Calculated properties

We ran GGA-PBEsol on TaVO₅ [P2₁/m, no. 11] and found that its hole effective mass (harmonic mean over directions) is 2.521 m₀. When BaB₂ZrO₆ [R3̄, no. 148] is calculated with PW91, the hole effective mass (harmonic mean over directions) is 3.284 m₀.